{"compound": "triclinic C9H10Cl2N2", "space_group": "P-1, triclinic", "method": "r2SCAN+rVV10", "chlorine 3p occupation number per atom": 5.7, "occupied Cl 3p band centre relative to the VBM [eV]": -0.74}
{"compound": "Li7B18Cl", "space_group": "Amm2", "method": "r2SCAN", "boron 2p occupation number per atom": 2.6, "chlorine 3p occupation number per atom": 5.7, "occupied Cl 3p band centre relative to the VBM [eV]": -5.88}
{"compound": "trigonal ScZrCu2Sn2", "space_group": "P3m1, trigonal", "method": "r2SCAN", "tin 5s occupation number per atom": 1.4, "tin 5s band centre (filled states only, Fermi level at zero) [eV]": -8.41, "tin 5p occupation number per atom": 3.3, "tin 5p band centre (filled states only, Fermi level at zero) [eV]": -3.24}
{"compound": "monoclinic MgTi11O20", "space_group": "Cm, monoclinic", "method": "r2SCAN+U", "titanium 3d occupation number per atom": 2.0, "occupied Ti 3d band centre relative to the VBM [eV]": -4.80, "oxygen 2p occupation number per atom": 5.0, "occupied O 2p band centre relative to the VBM [eV]": -5.32}
{"compound": "orthorhombic Mg6ZnSn", "space_group": "Amm2, orthorhombic", "method": "r2SCAN", "zinc 3d occupation number per atom": 10, "zinc 3d band centre (filled states only, Fermi level at zero) [eV]": -7.42, "tin 5s occupation number per atom": 1.8, "tin 5s band centre (filled states only, Fermi level at zero) [eV]": -7.59, "tin 5p occupation number per atom": 4.1, "tin 5p band centre (filled states only, Fermi level at zero) [eV]": -3.06}
{"compound": "Sr2Mg2Ga", "space_group": "C2/c", "method": "r2SCAN", "gallium 4s occupation number per atom": 1.7, "gallium 4s band centre (filled states only, Fermi level at zero) [eV]": -5.86, "gallium 4p occupation number per atom": 3.7, "gallium 4p band centre (filled states only, Fermi level at zero) [eV]": -1.52}
{"compound": "monoclinic C4H6S4", "space_group": "P21/c, monoclinic", "method": "r2SCAN+rVV10", "carbon 2p occupation number per atom": 3.2, "hydrogen 1s occupation number per atom": 0.6, "occupied H 1s band centre relative to the VBM [eV]": -5.44, "sulfur 3p occupation number per atom": 4.1, "occupied S 3p band centre relative to the VBM [eV]": -2.79}
{"compound": "cubic PdInSb", "space_group": "F-43m, cubic", "method": "r2SCAN", "palladium 4d occupation number per atom": 9.3, "palladium 4d band centre (filled states only, Fermi level at zero) [eV]": -3.70, "indium 5s occupation number per atom": 1.2, "indium 5s band centre (filled states only, Fermi level at zero) [eV]": -5.76, "indium 5p occupation number per atom": 1.8, "antimony 5s occupation number per atom": 1.6}
{"compound": "monoclinic Ba3In2Al", "space_group": "P21/c, monoclinic", "method": "r2SCAN", "barium 5p occupation number per atom": 6.0, "barium 5p band centre (filled states only, Fermi level at zero) [eV]": -14.34, "indium 5s occupation number per atom": 1.4, "indium 5s band centre (filled states only, Fermi level at zero) [eV]": -5.26, "indium 5p occupation number per atom": 2.8, "indium 5p band centre (filled states only, Fermi level at zero) [eV]": -1.48}
{"compound": "trigonal SnSb4Se7", "space_group": "P-3m1, trigonal", "method": "r2SCAN+rVV10", "tin 5s occupation number per atom": 1.9, "occupied Sn 5s band centre relative to the VBM [eV]": -6.00, "tin 5p occupation number per atom": 1.8, "antimony 5s occupation number per atom": 1.9, "occupied Sb 5s band centre relative to the VBM [eV]": -8.81, "antimony 5p occupation number per atom": 2.5}
{"compound": "tetragonal CoRh2Zn", "space_group": "P4/mmm, tetragonal", "method": "r2SCAN", "cobalt 3d occupation number per atom": 7.4, "cobalt 3d band centre (filled states only, Fermi level at zero) [eV]": -3.78, "rhodium 4d occupation number per atom": 8.5, "rhodium 4d band centre (filled states only, Fermi level at zero) [eV]": -2.74, "zinc 3d occupation number per atom": 10, "zinc 3d band centre (filled states only, Fermi level at zero) [eV]": -7.18}
{"compound": "monoclinic Ba3AuIn2", "space_group": "C2/c, monoclinic", "method": "r2SCAN", "barium 5p occupation number per atom": 6.0, "barium 5p band centre (filled states only, Fermi level at zero) [eV]": -14.33, "gold 5d occupation number per atom": 9.8, "gold 5d band centre (filled states only, Fermi level at zero) [eV]": -4.49, "indium 5s occupation number per atom": 1.5, "indium 5s band centre (filled states only, Fermi level at zero) [eV]": -5.23}
{"compound": "rhombohedral Tl3Pu3HfTe8", "space_group": "R-3m, rhombohedral", "method": "r2SCAN+rVV10", "thallium 6s occupation number per atom": 1.9, "occupied Tl 6s band centre relative to the VBM [eV]": -4.76, "thallium 6p occupation number per atom": 1.0, "plutonium 6d occupation number per atom": 2.1, "plutonium 5f occupation number per atom": 5.4, "occupied Pu 5f band centre relative to the VBM [eV]": -0.69}
{"compound": "triclinic CaNiP2O7", "space_group": "P-1, triclinic", "method": "r2SCAN+U", "nickel 3d occupation number per atom": 8.2, "occupied Ni 3d band centre relative to the VBM [eV]": -2.35, "phosphorus 3p occupation number per atom": 1.1, "occupied P 3p band centre relative to the VBM [eV]": -5.49, "oxygen 2p occupation number per atom": 5.1, "occupied O 2p band centre relative to the VBM [eV]": -3.16}
{"compound": "hexagonal Sc3IrIn3Si2", "space_group": "P-62m, hexagonal", "method": "r2SCAN", "indium 5p occupation number per atom": 2.3, "indium 5p band centre (filled states only, Fermi level at zero) [eV]": -4.10, "silicon 3p occupation number per atom": 3.2, "silicon 3p band centre (filled states only, Fermi level at zero) [eV]": -3.37}
{"compound": "cubic Ra2LuRuO6", "space_group": "Fm-3m, cubic", "method": "r2SCAN", "lutetium 5d occupation number per atom": 1.4, "occupied Lu 5d band centre relative to the VBM [eV]": -3.33, "lutetium 4f occupation number per atom": 14, "occupied Lu 4f band centre relative to the VBM [eV]": -2.55, "ruthenium 4d occupation number per atom": 5.6, "occupied Ru 4d band centre relative to the VBM [eV]": -4.04}
{"compound": "tetragonal Sc2CoPtC", "space_group": "P4/mmm, tetragonal", "method": "r2SCAN", "scandium 3d occupation number per atom": 1.8, "scandium 3d band centre (filled states only, Fermi level at zero) [eV]": -2.75, "cobalt 3d occupation number per atom": 7.6, "cobalt 3d band centre (filled states only, Fermi level at zero) [eV]": -2.62, "platinum 5d occupation number per atom": 9.1, "platinum 5d band centre (filled states only, Fermi level at zero) [eV]": -3.38}
{"compound": "Sr2CuO2IBr", "space_group": "I4mm", "method": "r2SCAN+U+rVV10", "copper 3d occupation number per atom": 9.3, "occupied Cu 3d band centre relative to the VBM [eV]": -3.60, "oxygen 2p occupation number per atom": 5.3, "occupied O 2p band centre relative to the VBM [eV]": -2.08, "iodine 5p occupation number per atom": 5.7, "occupied I 5p band centre relative to the VBM [eV]": -1.30}
{"compound": "trigonal TaNb2Mn8Al", "space_group": "P3m1, trigonal", "method": "r2SCAN", "aluminum 3p occupation number per atom": 2.6, "aluminum 3p band centre (filled states only, Fermi level at zero) [eV]": -3.30}
{"compound": "cubic ZrFe4Ir", "space_group": "F-43m, cubic", "method": "r2SCAN", "zirconium 4d occupation number per atom": 3.2, "zirconium 4d band centre (filled states only, Fermi level at zero) [eV]": -2.75, "iron 3d occupation number per atom": 6.7, "iron 3d band centre (filled states only, Fermi level at zero) [eV]": -2.72, "iridium 5d occupation number per atom": 8.0, "iridium 5d band centre (filled states only, Fermi level at zero) [eV]": -2.99}
{"compound": "tetragonal Hf2CuSb3", "space_group": "P-4m2, tetragonal", "method": "r2SCAN", "hafnium 5d occupation number per atom": 3.2, "hafnium 5d band centre (filled states only, Fermi level at zero) [eV]": -2.39, "copper 3d occupation number per atom": 9.7, "copper 3d band centre (filled states only, Fermi level at zero) [eV]": -3.06, "antimony 5s occupation number per atom": 1.6, "antimony 5s band centre (filled states only, Fermi level at zero) [eV]": -9.51}
{"compound": "rhombohedral Tl2ThU3O12", "space_group": "R-3m, rhombohedral", "method": "r2SCAN", "thallium 6s occupation number per atom": 1.9, "occupied Tl 6s band centre relative to the VBM [eV]": -2.91, "thallium 6p occupation number per atom": 0.4, "occupied Tl 6p band centre relative to the VBM [eV]": -2.10, "thorium 6d occupation number per atom": 1.3, "occupied Th 6d band centre relative to the VBM [eV]": -2.70}
{"compound": "orthorhombic Y2Sn5", "space_group": "Pmmn, orthorhombic", "method": "r2SCAN", "yttrium 4d occupation number per atom": 2.2, "yttrium 4d band centre (filled states only, Fermi level at zero) [eV]": -2.13, "tin 5s occupation number per atom": 1.4, "tin 5s band centre (filled states only, Fermi level at zero) [eV]": -7.17, "tin 5p occupation number per atom": 2.6, "tin 5p band centre (filled states only, Fermi level at zero) [eV]": -2.64}
{"compound": "monoclinic BaV2SiO8", "space_group": "C2/m, monoclinic", "method": "r2SCAN", "barium 5p occupation number per atom": 5.9, "occupied Ba 5p band centre relative to the VBM [eV]": -10.37, "vanadium 3d occupation number per atom": 3.0, "occupied V 3d band centre relative to the VBM [eV]": -3.27, "silicon 3p occupation number per atom": 0.8, "occupied Si 3p band centre relative to the VBM [eV]": -5.22}
{"compound": "orthorhombic SrLaGa", "space_group": "Cmcm, orthorhombic", "method": "r2SCAN", "gallium 4p occupation number per atom": 2.2, "gallium 4p band centre (filled states only, Fermi level at zero) [eV]": -1.45}
{"compound": "triclinic LuOsO4", "space_group": "P-1, triclinic", "method": "r2SCAN", "oxygen 2p occupation number per atom": 4.9, "occupied O 2p band centre relative to the VBM [eV]": -4.05}
{"compound": "tetragonal Sr2Au4Zn3In", "space_group": "P-4m2, tetragonal", "method": "r2SCAN", "gold 5d occupation number per atom": 9.8, "gold 5d band centre (filled states only, Fermi level at zero) [eV]": -4.80, "zinc 3d occupation number per atom": 10, "zinc 3d band centre (filled states only, Fermi level at zero) [eV]": -7.48, "indium 5s occupation number per atom": 1.6, "indium 5s band centre (filled states only, Fermi level at zero) [eV]": -5.56}
{"compound": "TiNiAg", "space_group": "I4mm", "method": "r2SCAN", "titanium 3d occupation number per atom": 2.9, "titanium 3d band centre (filled states only, Fermi level at zero) [eV]": -2.20, "nickel 3d occupation number per atom": 8.9, "nickel 3d band centre (filled states only, Fermi level at zero) [eV]": -2.15, "silver 4d occupation number per atom": 9.7, "silver 4d band centre (filled states only, Fermi level at zero) [eV]": -5.61}
{"compound": "monoclinic Ag3SnBr2F6", "space_group": "C2/m, monoclinic", "method": "r2SCAN", "bromine 4p occupation number per atom": 5.4, "bromine 4p band centre (filled states only, Fermi level at zero) [eV]": -2.40, "fluorine 2p occupation number per atom": 5.6, "fluorine 2p band centre (filled states only, Fermi level at zero) [eV]": -3.90}
{"compound": "hexagonal Sc10In3Bi3", "space_group": "P-62m, hexagonal", "method": "r2SCAN", "scandium 3d occupation number per atom": 1.8, "scandium 3d band centre (filled states only, Fermi level at zero) [eV]": -1.38, "indium 5s occupation number per atom": 1.3, "indium 5s band centre (filled states only, Fermi level at zero) [eV]": -5.76, "indium 5p occupation number per atom": 2.9, "indium 5p band centre (filled states only, Fermi level at zero) [eV]": -1.76}
{"compound": "rhombohedral ZrCu8In3", "space_group": "R3m, rhombohedral", "method": "r2SCAN", "indium 5p occupation number per atom": 2.6, "indium 5p band centre (filled states only, Fermi level at zero) [eV]": -3.91}
{"compound": "tetragonal K3Zn2HF6", "space_group": "I4/mmm, tetragonal", "method": "r2SCAN", "fluorine 2p occupation number per atom": 5.8, "occupied F 2p band centre relative to the VBM [eV]": -3.33}